r2SCAN meta-GGA gives Ra_Cs in cubic cesium potassium antimonide (1 of 8 replaced) (remark: doubtful) a substitution energy of 0.96 eV. DFT (PBEsol) gives Sc_Y in Y2NbIr3 (space group P6_3/mmc, no. 194) (1 of 12 replaced) a substitution energy of 0.01 eV.